DFT results

Formula, Space group, Case, Theory, VBM depth below vacuum [eV]
orthorhombic LuFeO3(100) surface, Pnma, 11.0 Å thick layer, HSE12s, 6.63
monoclinic PtSSe, C2/m, "two-dimensional structure, layer count 2", BEEF-vdW, 5.71